Crystal & Symmetry & Functional & Remark & Result \\
\hline
MoSiO4 & Cmmm & DFT-PBEsol & - & compression modulus 294 GPa \\
WMoSi4 & C2/m & DFT-r2SCAN & doubtful: it includes the strain energy of another functional's geometry & E_f -0.4 eV per atom \\